Crystal & Space group & Functional & Calculated electronic band gap [eV] \\
\hline
Zr2Ta2SnC3Sb & R3m & r2SCAN+rVV10 & 0.00 \\
VLuO₃ & Pnma & DFT-r2SCAN & 0.32 \\
Y3AgF10 & Fm-3m & DFT-HSE06 & 6.05 \\
Ti3Pt2N2 & R-3m & DFT-r2SCAN & 0.00 \\